According to DD-PBE0, β-krypton difluoride (external pressure of 0.5 GPa) has a computed electronic band gap of 7.08 eV.
According to r2SCAN, tetragonal Pt2Rb3KH4 in P-4m2, no. 115 (uniaxially strained by -0.8% along [100]) has a computed electronic band gap of 2.12 eV.